DFT results

| Crystal | Case | Theory | Remark | Result |
|---|---|---|---|---|
| a-Ga-Zn-O (cation ratio Ga:Zn = 2:1) | O atom (bonded to 2 Ga and 1 Zn at 1.83 to 1.94 Å) (the higher in coupling of 2 such), non-defective cell, melt-quench realization 4 | r2SCAN with semicore states | such values missed their lab check; a learned potential made the glass | quadrupole coupling C_Q of ¹⁷O 5.79 MHz |
| amorphous In-Ga-Zn-O (In:Ga:Zn = 2:1:2) | O atom (neighbours In at 2.06 Å (which has 4 O), In at 2.10 Å (6 O), In at 2.23 Å (5 O); 2.81 Å from the defect) at interstitial H (charge -1; as H on metal; nearest metals Zn at 1.6 Å, In at 1.9 Å, Ga at 3.4 Å, Zn at 3.5 Å and Zn at 3.5 Å) | r²SCAN | such values missed their lab check; a learned potential made the glass; usually not the lowest form at this charge | quadrupole coupling C_Q of ¹⁷O 2.71 MHz; field-gradient asymmetry η 0.16 |
| a-In-Ga-O (cation ratio In:Ga = 2:1) | O atom (bonded to 2 In and 2 Ga at 1.89 to 2.28 Å), non-defective cell, melt-quench realization 3 | r2SCAN with semicore states | such values missed their lab check; a learned potential made the glass; the sign means little, as η is near 1 | quadrupole coupling C_Q of ¹⁷O -2.61 MHz |
| a-Ga-Zn-O (cation ratio Ga:Zn = 1:1) | O atom (bonded to 1 Ga and 3 Zn; 3.77 Å from the defect) at interstitial H (charge -1; as a hydroxyl; nearest metals Ga at 2.4 Å, Zn at 2.5 Å, Zn at 2.5 Å, Ga at 2.8 Å and Ga at 3.0 Å) | r²SCAN | such values missed their lab check; a learned potential made the glass; metals trap two of the electrons | quadrupole coupling C_Q of ¹⁷O -1.68 MHz; field-gradient asymmetry η 0.84 |